Simulation summary

| compound | space group | case | functional | remark | result |
|---|---|---|---|---|---|
| MoSeTe | - | ultrathin sheet | GLLB-SC | - | computed direct band gap 1.802 eV |
| Ti₂MnCuF₁₁ | C2/m | - | PBE+U | - | magnetic moment per atom 0.33 μB per atom |
| ordered PbSe₀.₅S₀.₅ | P4/mmm | - | DFT-PBEsol | - | cell volume per atom 27.0 Å³/atom |
| HfZr3Se8 | P-4m2 | - | r2SCAN+D3(BJ) | - | formation enthalpy -1.28 eV/atom |
| Sn₈AgPd | C222 | - | DFT-PBEsol | - | density of states within about 0.2 eV of the Fermi energy 0.394 states/eV per atom |
| PtHfS₂Se₂ | P2/m | - | DFT (LDA) | - | computed direct band gap 0.568 eV |
| MoNbN₂ | P-6m2 | - | PW91 | doubtful: it includes the strain energy of another functional's geometry | formation enthalpy -0.95 eV/atom |
| half-Heusler yttrium platinum antimonide | - | - | DFT-PBEsol | - | electron band mass 0.05 m_e |